Relaxed structures from a DFT study of these cases:
- a 2-atom Sn cluster on monolayer MoTe2
- a single Sn adatom on monolayer MoTe2
- a 3-atom Sn cluster on monolayer MoTe2
- a 4-atom Sn cluster on monolayer MoTe2
- a 5-atom Sn cluster on monolayer MoTe2
- a 6-atom Sn cluster on monolayer MoTe2

They can include metastable forms and reference structures, such as a clean host or a free molecule. Learned potentials proposed many of the starting structures, and made any amorphous part.

A slab (Mo16Sn6Te32), relaxed in r2SCAN+rVV10:
54
Lattice="14.1584 0 0 7.0792 12.2615 0 0 0 22.1" pbc="T T F"
Te 1.772 1.026 2.01
Te 5.304 1.026 2.012
Te 8.845 1.025 2.011
Te 12.391 1.024 2.023
Te 3.539 4.085 2.003
Te 7.079 4.085 2.009
Te 10.615 4.08 2.008
Te 14.16 4.082 2.003
Te 8.84 7.146 1.99
Te 12.389 7.134 2.009
Te 15.938 7.143 1.988
Te 5.31 7.152 2
Te 7.077 10.225 2.002
Te 10.603 10.235 1.987
Te 14.178 10.233 1.969
Te 17.706 10.222 1.995
Mo 12.402 9.219 3.745
Mo 3.532 0.009 3.81
Mo 5.306 3.076 3.799
Mo 8.849 3.067 3.806
Mo 12.39 3.078 3.811
Mo 15.927 3.071 3.798
Mo 3.542 6.129 3.793
Mo 7.077 6.134 3.796
Mo 10.586 6.119 3.798
Mo 14.188 6.117 3.797
Mo 5.31 9.194 3.793
Mo 8.838 9.18 3.785
Mo 15.938 9.185 3.775
Mo 7.09 12.26 3.809
Mo 14.155 12.26 3.798
Mo 17.689 12.254 3.802
Te 12.39 7.173 5.517
Te 10.626 10.2 5.53
Te 14.164 10.206 5.532
Te 1.767 1.031 5.611
Te 5.311 1.036 5.613
Te 8.846 1.019 5.604
Te 12.386 1.019 5.595
Te 3.539 4.094 5.596
Te 7.074 4.092 5.596
Te 10.612 4.084 5.607
Te 14.164 4.086 5.609
Te 5.307 7.155 5.59
Te 8.833 7.151 5.601
Te 15.946 7.154 5.595
Te 7.08 10.21 5.599
Te 17.698 10.207 5.592
Sn 12.326 7.383 8.565
Sn 10.544 9.685 8.656
Sn 13.842 9.807 8.753
Sn 9.281 12.129 9.145
Sn 4.975 0.002 9.315
Sn 7.786 0.072 9.32

A slab (Mo16Sn6Te32), relaxed in r2SCAN+rVV10:
54
Lattice="14.1584 0 0 7.0792 12.2615 0 0 0 22.1" pbc="T T F"
Te 1.772 1.022 1.989
Te 5.306 1.022 1.999
Te 8.847 1.02 1.988
Te 12.389 1.026 1.988
Te 3.534 4.086 1.979
Te 7.082 4.1 2.035
Te 10.621 4.088 1.99
Te 14.156 4.09 1.991
Te 5.309 7.147 2.03
Te 15.934 7.147 2.01
Te 8.849 7.154 1.994
Te 12.39 7.152 2.004
Te 7.087 10.213 2.001
Te 10.617 10.212 2.006
Te 14.158 10.219 2.008
Te 17.697 10.222 1.982
Mo 3.534 -0.001 3.793
Mo 7.083 0.009 3.795
Mo 10.617 0 3.781
Mo 14.159 0.009 3.779
Mo 8.879 3.044 3.793
Mo 5.275 3.062 3.791
Mo 12.388 3.068 3.786
Mo 15.926 3.068 3.78
Mo 3.523 6.093 3.808
Mo 10.613 6.126 3.787
Mo 14.155 6.121 3.796
Mo 7.113 6.162 3.826
Mo 8.853 9.181 3.804
Mo 12.387 9.194 3.802
Mo 15.942 9.208 3.789
Mo 19.454 9.226 3.791
Te 7.083 4.069 5.547
Te 1.762 1.026 5.583
Te 5.302 1.017 5.592
Te 8.861 1.012 5.593
Te 12.388 1.024 5.578
Te 3.522 4.061 5.608
Te 10.631 4.084 5.595
Te 14.156 4.077 5.592
Te 12.386 7.146 5.591
Te 15.921 7.149 5.589
Te 5.289 7.176 5.56
Te 8.882 7.165 5.625
Te 7.078 10.226 5.582
Te 10.619 10.222 5.598
Te 14.162 10.221 5.589
Te 17.694 10.238 5.597
Sn 7.108 3.502 8.524
Sn 4.794 7.78 8.566
Sn 7.433 8.947 8.794
Sn 16.487 6.363 8.88
Sn 4.617 4.774 9.196
Sn 7.309 6.215 9.424

A slab (Mo16Sn6Te32), relaxed in r2SCAN+rVV10:
54
Lattice="14.1584 0 0 7.0792 12.2615 0 0 0 22.1" pbc="T T F"
Te 1.769 1.024 2
Te 5.313 1.022 2.007
Te 8.848 1.022 2.007
Te 12.388 1.022 1.999
Te 3.544 4.084 2.007
Te 7.075 4.088 1.997
Te 10.621 4.087 1.995
Te 14.161 4.087 2.006
Te 12.389 7.149 1.994
Te 5.305 7.154 1.998
Te 8.85 7.153 1.996
Te 15.931 7.151 2.001
Te 7.077 10.219 1.997
Te 10.614 10.219 1.99
Te 14.159 10.22 2.006
Te 17.698 10.22 1.998
Mo -0.001 0.001 3.793
Mo 7.078 0.002 3.806
Mo 1.773 3.063 3.799
Mo 5.315 3.065 3.803
Mo 8.85 3.078 3.789
Mo 12.385 3.065 3.795
Mo 3.541 6.13 3.798
Mo 7.077 6.134 3.787
Mo 10.62 6.129 3.791
Mo 14.159 6.135 3.796
Mo 5.309 9.197 3.792
Mo 8.849 9.198 3.789
Mo 12.375 9.191 3.785
Mo 15.935 9.193 3.794
Mo 10.616 12.256 3.79
Mo 17.704 12.259 3.797
Te 1.77 1.017 5.59
Te 5.299 1.017 5.595
Te 8.858 1.036 5.579
Te 12.392 1.022 5.593
Te 3.542 4.087 5.597
Te 7.084 4.099 5.591
Te 10.619 4.091 5.592
Te 14.158 4.088 5.588
Te 5.312 7.155 5.588
Te 8.848 7.154 5.582
Te 12.384 7.152 5.588
Te 15.93 7.151 5.593
Te 7.08 10.217 5.586
Te 10.614 10.215 5.589
Te 14.149 10.202 5.571
Te 17.703 10.216 5.595
Sn 9.867 0.113 8.981
Sn 6.92 1.751 9.008
Sn 14.36 11.139 9.038
Sn 8.513 1.062 11.351
Sn 12.929 12.123 11.384
Sn 15.673 10.441 11.523

A slab (Mo16Sn6Te32), relaxed in r2SCAN+rVV10:
54
Lattice="14.1584 0 0 7.0792 12.2615 0 0 0 22.1" pbc="T T F"
Te 1.769 1.019 2.006
Te 5.306 1.02 2.001
Te 8.846 1.022 1.992
Te 12.396 1.023 1.992
Te 3.54 4.086 1.998
Te 7.078 4.084 1.991
Te 10.619 4.088 1.993
Te 14.162 4.09 1.999
Te 5.308 7.154 2.001
Te 8.854 7.158 1.992
Te 12.393 7.154 1.999
Te 15.93 7.153 2.019
Te 7.071 10.213 2.013
Te 10.616 10.218 2.006
Te 14.157 10.219 1.999
Te 17.699 10.217 2.002
Mo 3.54 0 3.8
Mo 7.078 0 3.793
Mo 10.621 0.009 3.781
Mo 14.154 0.001 3.799
Mo 1.773 3.069 3.794
Mo 5.309 3.064 3.793
Mo 8.848 3.065 3.786
Mo 12.389 3.066 3.786
Mo 3.553 6.118 3.799
Mo 7.089 6.128 3.78
Mo 10.619 6.131 3.786
Mo 14.148 6.125 3.801
Mo 8.848 9.192 3.799
Mo 12.393 9.197 3.795
Mo 15.924 9.214 3.799
Mo 19.456 9.19 3.81
Te 1.768 1.024 5.591
Te 5.313 1.024 5.59
Te 8.851 1.025 5.582
Te 12.383 1.028 5.586
Te 3.544 4.078 5.599
Te 7.083 4.087 5.582
Te 10.617 4.086 5.58
Te 14.155 4.08 5.59
Te 5.327 7.135 5.589
Te 8.852 7.145 5.586
Te 12.381 7.153 5.59
Te 15.931 7.155 5.572
Te 7.075 10.216 5.597
Te 10.619 10.215 5.591
Te 14.153 10.226 5.599
Te 17.691 10.241 5.59
Sn 14.798 6.504 8.626
Sn 17.926 8.303 8.841
Sn 17.083 5.888 10.219
Sn 15.424 8.775 10.238
Sn 17.811 8.214 11.925
Sn 15.197 6.71 12.284

A slab (Mo16Sn6Te32), relaxed in PBEsol:
54
Lattice="13.9651 0 0 6.9826 12.0942 0 0 0 21.7983" pbc="T T F"
Te 1.746 1.01 1.925
Te 5.237 1.006 1.934
Te 8.727 1.008 1.923
Te 12.216 1.011 1.925
Te 3.484 4.034 1.907
Te 10.476 4.035 1.928
Te 13.963 4.035 1.926
Te 8.724 7.054 1.928
Te 12.219 7.051 1.946
Te 6.99 10.068 1.944
Te 10.471 10.07 1.941
Te 13.966 10.078 1.946
Te 17.455 10.085 1.917
Te 6.987 4.053 1.989
Te 5.238 7.045 1.979
Te 15.721 7.049 1.954
Mo 3.485 0 3.734
Mo 6.99 0.009 3.742
Mo 10.468 0 3.729
Mo 13.963 0.01 3.725
Mo 5.19 3.02 3.734
Mo 8.768 2.999 3.742
Mo 12.219 3.026 3.73
Mo 15.711 3.031 3.724
Mo 10.46 6.044 3.736
Mo 13.963 6.032 3.745
Mo 12.217 9.069 3.748
Mo 15.731 9.09 3.737
Mo 19.18 9.102 3.739
Mo 3.475 5.995 3.761
Mo 7.027 6.094 3.789
Mo 8.736 9.045 3.753
Te 1.738 1.013 5.533
Te 5.23 1.003 5.544
Te 12.218 1.013 5.532
Te 6.986 4.008 5.498
Te 12.216 7.048 5.544
Te 15.706 7.048 5.542
Te 5.213 7.083 5.528
Te 6.979 10.084 5.535
Te 13.967 10.082 5.544
Te 8.74 1 5.555
Te 3.476 3.998 5.573
Te 10.491 4.027 5.553
Te 13.964 4.016 5.551
Te 8.762 7.076 5.605
Te 10.475 10.086 5.552
Te 17.452 10.101 5.561
Sn 6.825 3.279 8.362
Sn 4.602 7.613 8.468
Sn 7.325 8.651 8.52
Sn 16.044 6.273 8.643
Sn 4.32 4.601 8.949
Sn 7.042 5.987 9.346

A slab (Mo16Sn6Te32), relaxed in rev-vdW-DF2:
54
Lattice="14.1524 0 0 7.0762 12.2564 0 0 0 22.0907" pbc="T T F"
Te 1.769 1.022 1.973
Te 5.306 1.021 1.981
Te 8.843 1.022 1.972
Te 12.382 1.024 1.972
Te 3.531 4.086 1.957
Te 7.079 4.102 2.026
Te 10.615 4.086 1.973
Te 14.151 4.088 1.973
Te 5.305 7.142 2.014
Te 12.385 7.148 1.988
Te 15.931 7.144 1.994
Te 8.845 7.15 1.971
Te 7.083 10.206 1.987
Te 10.614 10.208 1.986
Te 14.153 10.215 1.989
Te 17.69 10.22 1.964
Mo 3.532 -0.001 3.788
Mo 7.082 0.008 3.794
Mo 10.61 0 3.781
Mo 14.151 0.01 3.779
Mo 8.88 3.043 3.795
Mo 5.265 3.062 3.787
Mo 12.381 3.065 3.782
Mo 15.922 3.069 3.778
Mo 3.524 6.083 3.808
Mo 10.604 6.124 3.784
Mo 14.15 6.116 3.794
Mo 7.114 6.173 3.827
Mo 8.855 9.17 3.799
Mo 12.383 9.191 3.799
Mo 15.938 9.208 3.787
Mo 19.44 9.219 3.789
Te 1.761 1.025 5.596
Te 5.299 1.016 5.603
Te 8.857 1.012 5.611
Te 12.382 1.026 5.593
Te 3.522 4.058 5.626
Te 7.077 4.073 5.556
Te 10.629 4.083 5.611
Te 14.148 4.074 5.605
Te 12.38 7.143 5.603
Te 15.916 7.143 5.598
Te 5.287 7.175 5.586
Te 8.878 7.166 5.645
Te 7.074 10.217 5.589
Te 10.616 10.218 5.61
Te 14.157 10.216 5.604
Te 17.686 10.233 5.614
Sn 7.025 3.449 8.519
Sn 4.689 7.773 8.629
Sn 7.39 8.93 8.741
Sn 16.34 6.345 8.838
Sn 4.48 4.729 9.186
Sn 7.266 6.202 9.436

A slab (Mo16Sn6Te32), relaxed in PBEsol:
54
Lattice="13.9651 0 0 6.9826 12.0942 0 0 0 21.7983" pbc="T T F"
Te 1.746 1.01 1.937
Te 12.216 1.007 1.937
Te 3.499 4.026 1.946
Te 6.979 4.029 1.936
Te 10.474 4.03 1.933
Te 13.967 4.03 1.943
Te 5.231 7.056 1.931
Te 8.729 7.055 1.928
Te 12.221 7.053 1.93
Te 15.713 7.056 1.94
Te 6.98 10.081 1.93
Te 10.472 10.081 1.927
Te 17.453 10.082 1.939
Te 5.246 1.005 1.953
Te 8.724 1.005 1.959
Te 13.966 10.085 1.951
Mo -0.001 -0.001 3.737
Mo 1.749 3.022 3.745
Mo 8.729 3.041 3.741
Mo 12.215 3.022 3.741
Mo 3.493 6.047 3.743
Mo 10.476 6.047 3.734
Mo 6.98 6.052 3.729
Mo 13.965 6.051 3.741
Mo 5.239 9.071 3.735
Mo 8.728 9.072 3.731
Mo 12.205 9.065 3.734
Mo 15.714 9.068 3.746
Mo 10.47 12.088 3.738
Mo 17.466 12.091 3.749
Mo 5.245 3.023 3.756
Mo 13.962 12.09 3.77
Te 1.743 1.003 5.544
Te 8.742 1.026 5.546
Te 10.477 4.041 5.547
Te 13.964 4.032 5.543
Te 5.242 7.058 5.541
Te 8.727 7.057 5.533
Te 12.214 7.053 5.543
Te 15.713 7.05 5.548
Te 6.985 10.076 5.54
Te 10.465 10.073 5.544
Te 13.951 10.053 5.544
Te 5.222 1.004 5.561
Te 12.225 1.008 5.553
Te 3.492 4.033 5.553
Te 6.988 4.05 5.55
Te 17.465 10.074 5.552
Sn 9.822 0.008 8.61
Sn 6.887 1.796 8.73
Sn 14.166 11.029 8.957
Sn 8.688 1.245 10.95
Sn 6.008 0.144 11.362
Sn 15.587 10.479 11.432

A slab (Mo16Sn6Te32), relaxed in rev-vdW-DF2:
54
Lattice="14.1524 0 0 7.0762 12.2564 0 0 0 22.0907" pbc="T T F"
Te 1.769 1.024 1.983
Te 5.311 1.021 1.99
Te 8.844 1.021 1.991
Te 12.383 1.022 1.982
Te 3.543 4.082 1.99
Te 7.072 4.086 1.98
Te 10.616 4.085 1.977
Te 14.155 4.085 1.989
Te 12.384 7.145 1.977
Te 15.924 7.147 1.984
Te 5.303 7.151 1.98
Te 8.846 7.15 1.978
Te 7.074 10.215 1.98
Te 10.61 10.215 1.972
Te 14.153 10.216 1.989
Te 17.691 10.216 1.98
Mo 0 0 3.791
Mo 7.074 0.001 3.806
Mo 1.773 3.062 3.798
Mo 5.313 3.064 3.802
Mo 8.846 3.077 3.788
Mo 12.38 3.064 3.793
Mo 3.539 6.128 3.796
Mo 7.074 6.132 3.785
Mo 10.616 6.126 3.789
Mo 14.153 6.132 3.794
Mo 5.307 9.193 3.79
Mo 8.845 9.194 3.788
Mo 12.369 9.186 3.782
Mo 15.929 9.188 3.792
Mo 10.611 12.25 3.788
Mo 17.698 12.253 3.795
Te 1.769 1.017 5.604
Te 5.296 1.017 5.611
Te 8.855 1.035 5.593
Te 12.387 1.022 5.607
Te 3.541 4.085 5.611
Te 7.081 4.098 5.604
Te 10.614 4.09 5.606
Te 14.151 4.086 5.602
Te 12.379 7.149 5.601
Te 15.924 7.148 5.607
Te 5.311 7.152 5.602
Te 8.844 7.151 5.596
Te 7.077 10.213 5.6
Te 10.61 10.21 5.603
Te 14.143 10.195 5.585
Te 17.695 10.212 5.609
Sn 9.873 0.117 8.93
Sn 6.921 1.82 8.962
Sn 14.31 11.164 9.04
Sn 8.542 1.134 11.325
Sn 12.916 12.207 11.418
Sn 15.68 10.479 11.534
